Simulation summary

an O vacancy in amorphous In-Ga-Zn oxide (In:Ga:Zn = 2:3:1) (174-atom sample no. 7) was studied in r2SCAN meta-GGA (remark: a learned potential made the glass; not checked against measurements; the RPA puts such levels lower in energy), where its depth of the thermodynamic transition level ε(+2/0) below the CBM, using the most stable site for each charge equals -0.46 eV. polar orthorhombic ZrO2 (space group 29) with cation-site Dy at 18.8% and compensating O vacancies on 4.69% of the O sublattice (unstressed, one Zr26Dy6O61 special quasi-random structure, single-domain, long axis labelled 1, positive 3 along the polarization relative to the fluorite parent phase) was studied in r2SCAN+rVV10 (remark: not checked against measurements; the polar phase is strongly distorted; a more distorted form of the stress-free polar phase is lower), where its stiffness coefficient C11 equals 310 GPa, its stiffness coefficient C22 equals 377 GPa, its stiffness coefficient C33 equals 375 GPa, its stiffness coefficient C23 equals 132 GPa, its stiffness coefficient C13 equals 102 GPa and its stiffness coefficient C12 equals 128 GPa.